Calculated properties

amorphous SiO2 film surface with an areal OH density of 4.1/nm², reaction [C5H9O2]* + Ru(tmm)(CO)3 → [C5H9O2]Ru(tmm)(CO)2* + CO (Ru(tmm)(CO)3 = tricarbonyl(trimethylenemethane)ruthenium) at a full inhibitor layer of pivalic acid (bound by tBuCOOH + OH* → C5H9O2* + H2O; 2.8 per nm²), 1.45 nm² cell, gas at 10 Pa by transition-state theory on r2SCAN+rVV10 (remark: not checked against measurements; an unconfirmed saddle; one patch of a glass that a learned potential made; the slab has a lower form; with estimated vibrations) => kB T² d ln k/dT for the reaction from the adsorbed state at 250 °C 2.13 eV, log10 A (s⁻¹), reaction from the adsorbed state, 250 °C 11.9, log10 of the forward rate constant from the adsorbed state (s⁻¹) at 250 °C -8.6, log10 of the backward rate constant (s⁻¹) at 250 °C 8.9, log10 of the reaction probability at 250 °C -21.1
β-Si3N4(0001) with 6.0 × 10¹⁴ cm⁻² OH and 6.0 × 10¹⁴ cm⁻² NH, reaction O-H* + Ru(EtCp)2 → O-Ru(EtCp)* + EtCpH (Ru(EtCp)2 = bis(ethylcyclopentadienyl)ruthenium) at a full inhibitor layer of bis(dimethylamino)dimethylsilane (bound by SiMe2(NMe2)2 + H* → SiC4H12N* + C2H7N; 2.0 per nm²), 1.50 nm² cell, gas at 10 Pa by transition-state theory on rev-vdW-DF2//r2SCAN+rVV10 (remark: not checked against measurements; from a constrained structure, not a true saddle; the slab has a lower form; with estimated vibrations) => kB T² d ln k/dT for the reaction from the adsorbed state at 250 °C 4.20 eV, log10 of the forward rate constant from the adsorbed state (s⁻¹) at 250 °C -27.3, log10 of the reaction probability at 250 °C -41.5